DFT results

PtTe2 in I4/mmm by SCAN+rVV10 → ΔH_f 0.10 eV atom⁻¹; vs experiment: PtTe2 (P-3m1): formation enthalpy = -14 kcal/mol (298 K)
Nb4GePN2 in P-6m2 by r²SCAN-L → V/N 13.9 Å^3/atom
Sn5GeSi4C2 in Cm, +2% biaxial strain in the (001) plane, other dimensions held by r2SCAN → calculated band gap E_g 0.00 eV
ordered Ba0.5Sr0.5 in Pm-3m by AM05 → V/N 57.2 Å^3/atom